Calculated properties

* CuGeSiP3 [Cm], Cm-ordered, unlike-pair fraction 57%: PET-MAD-S 1.6 (machine-learned potential) B_0 83 GPa